Simulation summary

| formula | symmetry | system | functional | remark | CBM effective mass [m_e] |
|---|---|---|---|---|---|
| monoclinic Mg3O5Zn2 | C2/m, monoclinic | - | PBE+U | - | 0.29 |
| Sb2Te3 | - | sheet | PBE+D3 | - | 0.11 |
| Ga8S4SeTe3 | - | 2D sheet | GGA-PBE | - | 0.20 |
| ZnCd3Ge2Si2O12 | P1 | - | GGA-PBEsol | - | 0.24 |
| rhombohedral BiSbTe3 | R3m, rhombohedral | - | r2SCAN+rVV10 | - | 0.12 |
| monoclinic NbO8TaY2 | C2, monoclinic | - | GGA-PBEsol | - | 3.00 |
| monoclinic O7Sc2SiTi | Cm, monoclinic | - | GGA-PBEsol | doubtful | 3.42 |
| orthorhombic GeSSe | Ima2, orthorhombic | - | PBE+D3(BJ) | - | 0.50 |
| monoclinic GeN4SiZn2 | Pc, monoclinic | - | GGA-PBE | - | 0.25 |
| trigonal LiNaSSe | P3m1, trigonal | - | revPBE | - | 0.36 |
| monoclinic GeHf2O8Sn | P2, monoclinic | - | GGA-PBEsol | - | 0.45 |
| monoclinic Al4As2Ga3InP6 | Cm, monoclinic | - | GGA-PBEsol | - | 0.20 |
| monoclinic Al2NbO8Ta | Cm, monoclinic | - | GGA-PBEsol | - | 1.44 |
| orthorhombic Al2As5In3 | Imm2, orthorhombic | - | LDA | - | 0.03 |
| orthorhombic Al2CdIn2MgS8 | Imm2, orthorhombic | - | GGA-PBE | - | 0.55 |
| monoclinic MoSe2Te2W | Pm, monoclinic | - | revTPSS | doubtful | 0.53 |
| rhombohedral GaInSe2 | R3m, rhombohedral | - | GGA-PBE | - | 0.08 |
| monoclinic Hf2O8SnTi | P2, monoclinic | - | GGA-PBE | doubtful | 1.29 |
| MoO3-II | P21/m | sheet, 2 layers | rVV10 | - | 0.67 |
| monoclinic Al2As5Ga2In | Cm, monoclinic | - | GGA-PBE | - | 0.04 |
| rhombohedral Na2NbO6Ta | R3, rhombohedral | - | GGA-PBEsol | - | 0.61 |
| trigonal Cu2GaInO4 | P-3m1, trigonal | - | GGA-PBEsol | - | 0.46 |
| BiSbSeTe2 | R3m | sheet, 1 layer | LDA | - | 0.09 |
| Bi2SSeTe | R3m | - | PW91 | doubtful: the gap is so narrow that the bands may be inverted | 0.14 |
| rhombohedral AlInO6Sc2 | R3, rhombohedral | - | GGA-PBE | - | 0.49 |
| monoclinic AsGa5InP3Sb2 | Pm, monoclinic | - | MS2 | - | 0.08 |
| Pt2S4Se2Zr | - | 2D sheet | GGA-PBE | - | 0.78 |
| rhombohedral AlGa4P5 | R3m, rhombohedral | - | r²SCAN | - | 0.34 |
| monoclinic Cd5HgS3Se3 | Pm, monoclinic | - | GGA-PBE | - | 0.05 |
| WMo2S4Se2 | Cm | sheet, 1 layer | PBE+D3(BJ) | - | 0.50 |
| triclinic Ag4OS7Si2Zn2 | P1, triclinic | - | GGA-PBEsol | - | 0.21 |
| hexagonal Al2SSe | P63mc, hexagonal | 2D sheet, 1 layer | optB88-vdW | - | 0.55 |